Calculations on a single Au adatom on Ni(100) with RPBE yield a distance to the nearest Ni atom (at the easiest hop's saddle) of 2.50 Å, a height above the clean surface's outermost atom (at the easiest hop's saddle) of 2.12 Å, a Bader charge (at the easiest hop's saddle) of -0.30 e and a magnitude of its Hirshfeld spin moment (at the easiest hop's saddle) of 0.05 μB.